Calculated properties

* kesterite Cu2BeSnSe4: r2SCAN + SOC (remark: The undoped crystal's own electrons and holes change the coefficient by 10 μV/K or more up to 10¹⁸ per cm³ at 600 K and up to 10¹⁹ at 900 K, and the second set's often at heavier doping and lower temperature too. Those values, of which some even have their sign reversed, hang on the gap, and on giving electrons and holes the same relaxation time. r2SCAN usually makes a gap too narrow. HSE06 gives these bands a gap of 1.12 eV) conductivity-to-relaxation-time ratio (undoped, a direction, 300 K) 0.00028 ×10¹⁸ per Ω m s, conductivity-to-relaxation-time ratio (undoped, a direction, 600 K) 0.067 ×10¹⁸ per Ω m s, conductivity-to-relaxation-time ratio (undoped, a direction, 900 K) 0.59 ×10¹⁸ per Ω m s, c-axis electrical conductivity per relaxation time σ/τ of the undoped material at 300 K 0.00024 ×10¹⁸ per Ω m s, c-axis electrical conductivity per relaxation time σ/τ of the undoped material at 600 K 0.058 ×10¹⁸ per Ω m s, c-axis electrical conductivity per relaxation time σ/τ of the undoped material at 900 K 0.48 ×10¹⁸ per Ω m s
* Ba2CuO2F (space group #166): r²SCAN highest polar longitudinal optical phonon frequency 683 cm⁻¹